We ran r²SCAN+rVV10 on triclinic Bi2ZnAgNi (P1) and found that its calculated density is 9.72 g/cm3, its E_compound − E_competing phases is 81 meV per atom, its cohesive energy (E_coh) is 2.99 eV atom⁻¹ and its N(E_F) is 0.36 per eV per atom.

We ran r²SCAN+rVV10 on orthorhombic GeSe3 (Pmn21) and found that its E_form is -0.18 eV atom⁻¹.

We ran DFT-r2SCAN on monoclinic Zr4Sb2O13 (C2/c) and found that its incompressibility is 176 GPa.

When CaPt3O6 (Cmmm) is calculated with DFT-r2SCAN, the incompressibility is 207 GPa.

When monoclinic disodium cyanamide (C2/m) is calculated with DFT-HSE06, the calculated electronic band gap is 4.52 eV.

As measured, Nb3Ir (Pm-3n) has a density of 11.52 g/cm³. When Nb3Ir (Pm-3n) is calculated with DFT-r2SCAN, the calculated density is 11.46 g/cm3, the E_compound − E_competing phases is -115 meV per atom, the cohesive energy (E_coh) is 7.09 eV atom⁻¹ and the N(E_F) is 0.54 per eV per atom.

We ran a fit to the RPA's screening (on r²SCAN's bands) on NbPO5 (P42/m) and found that its inverse range of the dielectric screening is 1.42 Å⁻¹.

We ran G0W0 from r²SCAN (with r²SCAN's spin-orbit coupling added) on gamma-indium monoselenide (R3m) and found that its calculated minimum direct band gap (G0W0+SOC) is 1.41 eV and its calculated direct QP gap minus fundamental QP gap (G_0W_0, SOC included) is 0.00 eV.

When orthorhombic CoLi5O4 (Aea2) is calculated with r²SCAN+U, the altermagnetic (AM) stabilisation energy ΔE = min(E_non-AM) − min(E_AM) is -6.4 meV per magnetic atom.

When Ba2CrRuO6 (P63mc) is calculated with DFT-r2SCAN, the shear modulus of elasticity is 70 GPa and the E is 177 GPa.

We ran r²SCAN+U+rVV10 on triclinic V8MgCs2Si16O46 (P1) and found that its mean atomic volume is 16.7 Å³/atom.

When tetragonal AgBF5 (P4/n) is calculated with DFT-r2SCAN, the calculated density is 4.02 g/cm3, the E_compound − E_competing phases is -36 meV per atom and the cohesive energy (E_coh) is 4.21 eV atom⁻¹.

When the (0 0 1) surface plane of orthorhombic NiNbSi (Cmcm) is calculated with DFT-r2SCAN, the E_surf is 2.43 J/m2.

We ran DFT-r2SCAN on Sr2ZnTl2Sn (Cm) and found that its E_form is -0.46 eV atom⁻¹.

When triclinic lithium iron(III) pyrophosphate (P-1) is calculated with r²SCAN+U, the calculated density is 3.18 g/cm3 and the E_compound − E_competing phases is 160 meV per atom.

When triclinic Zr2YBaO5N (P1) is calculated with DFT-r2SCAN, the calculated electronic band gap is 3.59 eV.

We ran DFT-r2SCAN on tetragonal V2HfC (I4/mmm) and found that its mean atomic volume is 13.7 Å³/atom.

When orthorhombic Ag3ZrSi (Cmcm) (NM calculation) is calculated with DFT-r2SCAN, the mean atomic volume is 18.3 Å³/atom.

When Mg5Se3 (R-3m) is calculated with r²SCAN+rVV10, the calculated density is 3.31 g/cm3, the E_compound − E_competing phases is 136 meV per atom, the cohesive energy (E_coh) is 3.12 eV atom⁻¹ and the N(E_F) is 0.05 per eV per atom.

When rhombohedral Ba2AsI (R-3m) is calculated with DFT-r2SCAN, the calculated density is 4.68 g/cm3, the E_compound − E_competing phases is -73 meV per atom and the cohesive energy (E_coh) is 3.81 eV atom⁻¹.

When bixbyite-type titanium(III) oxide is calculated with r²SCAN+U, the spin-spiral stabilization energy relative to the most stable collinear configuration is 0.0 meV per magnetic atom, the turn angle per unit length of the magnetic spiral is 0 ° per nm and the angular deviation δθ from collinearity for the nearest twisted spin pair in the magnetic spiral is 0.00 degrees.

We ran DFT-r2SCAN on the (310) surface of Nb3Zn (Pm-3n) and found that its electron work function is 3.95 eV.

We ran r²SCAN+U+rVV10 on monoclinic In4Fe3MnO12 (P21/m) and found that its calculated electronic band gap is 1.81 eV.

We ran DFT-r2SCAN on monoclinic OsRu3LaNaAs4 (P2) and found that its calculated density is 8.43 g/cm3, its E_compound − E_competing phases is 84 meV per atom, its cohesive energy (E_coh) is 4.92 eV atom⁻¹ and its N(E_F) is 0.37 per eV per atom.